First-principles data

formula  case  functional  remark  pre-reaction co-adsorption energy of both molecules, negative for binding [eV]  reaction energy with both reactants and products at infinite separation [eV]  overall reaction energy at the best site found, separated reactants to separated products [eV]  reaction energy to the adsorbed product state, referenced to the separated reactants, before desorption [eV]  energy required to desorb both gaseous products [eV]
OH-terminated α-cristobalite SiO2(101), 4.9 single SiOH/nm²  reaction O-Sb(OEt)2* + H2O + H2O → O-Sb(OH)(OEt)* + EtOH + H2O (co-reactant's ligand exchange; following O-H* + Sb(OEt)3 → O-Sb(OEt)2* + EtOH; the grafted Sb is bonded to one O of the surface), 1.63 nm² surface cell  rev-vdW-DF2//r²SCAN+rVV10  not checked against measurements  -1.28  0.24  0.12  -0.59  0.84